DFT results

We ran r2SCAN+U on Y4U2O11 [C2] and found that its net magnetic moment μ is 0.12 μB/atom.
When NiLaBaS3 [Cmcm] is calculated with r2SCAN+rVV10, the net magnetic moment μ is 0.00 μB/atom.
We ran r2SCAN+rVV10 on C16H20CuN14 [P-1] and found that its net magnetic moment μ is 0.02 μB/atom.
We ran DFT-r2SCAN on Co3Zr3Si [C2/m] and found that its net magnetic moment μ is 0.00 μB/atom.